Q: What does transition-state theory on RPBE with r2SCAN+rVV10's prefactor give for an isolated Sb adatom at the B-type step (triangular microfacet) on Al(111) (remark: the same calculation in r2SCAN+rVV10 missed its lab check on barriers)?
A: The edge-diffusion jump rate per path along the base of the step at 25 °C is 8400 s⁻¹, the edge-diffusion jump rate per path along the base of the step at 100 °C is 370000 s⁻¹, the edge-diffusion jump rate per path along the base of the step at 250 °C is 2.7e+07 s⁻¹ and the edge-diffusion jump rate per path along the base of the step at 400 °C is 2.9e+08 s⁻¹.

Task: estimate the transition-state theory on r2SCAN+rVV10 result for an isolated Zn adatom at the B-type step (triangular microfacet) on Cu(111) (remark: this method missed its lab check on barriers).
Answer: edge-diffusion jump rate per path along the base of the step at 25 °C 1.4e+07 s⁻¹, edge-diffusion jump rate per path along the base of the step at 100 °C 1.6e+08 s⁻¹, edge-diffusion jump rate per path along the base of the step at 250 °C 2.4e+09 s⁻¹ and edge-diffusion jump rate per path along the base of the step at 400 °C 1.1e+10 s⁻¹